First-principles data

* BiSrLi (No. 62), (100) face, film thickness 8.1 Å: r2SCAN electron affinity (EA) 3.17 eV
* BaCuSF, (100) film, about 8 Å thick, with Br for the outermost F: optB86b-vdW electron affinity (EA) 3.27 eV
* SnTeS4 (Pmn21), sheet, 3 layers: TPSS electron affinity (EA) 5.08 eV
* AlInPSb (No. 156), (11-20) face, film thickness 8.5 Å: mBEEF electron affinity (EA) 3.93 eV